Calculated properties

According to DFT-r2SCAN, LaIrSb3 in Pbcm has a ρ of 8.96 g cm⁻³, a signed distance to the hull of all other phases (positive above) of 93 meV per atom, a cohesive energy of the solid of 4.52 eV/atom and a total density of states (TDOS) at EF of 0.39 per eV per atom. At the r2SCAN+rVV10 level, Mg2GeS4 in Fd-3m shows a calculated electronic band gap of 0.7 eV. According to DFT-r2SCAN, MgAl2S4 in Imma has a ρ of 2.11 g cm⁻³, a signed distance to the hull of all other phases (positive above) of 36 meV per atom and a cohesive energy of the solid of 4.32 eV/atom. At the the Boltzmann equation for a metal (on r2SCAN's electron-phonon coupling, with PBEsol's spin-orbit correction) level, TaV3B6 in Amm2 (spin-orbit: if heavy) shows an intrinsic (phonon-limited) resistivity ρ at 300 K of 16.77 μΩ·cm, an electrical resistivity due to phonon scattering at 300 K in the direction of highest conductivity (r²SCAN plus any spin-orbit coupling correction) of 13.61 μΩ·cm, a ratio of worst-direction to best-direction resistivity in r2SCAN, after any SOC correction of 1.72, an electronic mean free path ℓ at T = 300 K from r²SCAN, with any spin–orbit coupling correction included of 7.2 nm, a Drude momentum relaxation time of electrons at 300 K in r2SCAN, with any spin-orbit coupling correction included of 15.1 fs and an electrical resistivity of a square nanowire 8 nm wide at 300 K (r2SCAN, with any SOC correction) of 23.9 μΩ·cm.